Calculations on an interstitial N₂ molecule in amorphous In-Ga-Zn oxide (In:Ga:Zn = 2:3:1) (charge 0, as an N2 molecule, with N bonded to no metal, and N bonded to no metal) with r²SCAN (remark: a learned potential made the glass) yield a N-N bond length of 1.095 Å, a highest harmonic wavenumber of the defect's atoms, with the host held of 2371 cm-1 and a mean Bader charge of that N of -0.06 e.
Calculations on I-atom loss on electron ionization of gaseous FeI₂ (products: FeI⁺ + I + 2 e⁻) with r2SCAN-D4//ωB97X-D3(BJ) (remark: not checked against measurements; includes a large, rough spin-orbit shift) yield a thermochemical threshold energy at 0 K of 11.02 eV.
With GGA-PBEsol, we obtain for migration of the O interstitial in zinc blende aluminium arsenide (space group No. 216) (path: the lowest for long-range travel, charge -2) (remark: a rival form or path lies close; not checked against measurements) a lowest principal value of the saddle's elastic dipole less the ground state's orientation average (positive if it expands the crystal) of -8.7 eV, a middle principal value of the saddle's elastic dipole less the ground state's orientation average (positive if it expands the crystal) of -6.4 eV and a highest principal value of the saddle's elastic dipole less the ground state's orientation average (positive if it expands the crystal) of 8.7 eV.
With GGA-PBEsol, we obtain for polar orthorhombic (Pca21) ZrO2 with La on 6.25% of the cation sites, Ge on 3.12% of the cation sites and compensating vacancies on 1.56% of the O sites (stress-free, one quasi-random Zr29La2GeO63 cell) (remark: not checked against measurements) a mean optical permittivity of 5.42.